DFT results

Formula & Functional & Remark & Adsorption energy from the free atom (negative if bound) [eV] \\
\hline
Al self-adatom on Al(111) with 25 at.% Bi in the outermost layer & r2SCAN+rVV10 & this method missed its lab check on metal adatoms; the adatom is metastable, as it's lower once it enters or rearranges the surface; the added element's arrangement is assumed & -2.819 \\
a single V adatom on Cu(111) & RPBE & the same calculation in r2SCAN+rVV10 missed its lab check on metal adatoms & -2.513 \\
isolated B adatom on a 1T-SnS$_2$ monolayer & r2SCAN+rVV10 & not checked against measurements; may depend on the cell and k-mesh & -5.189 \\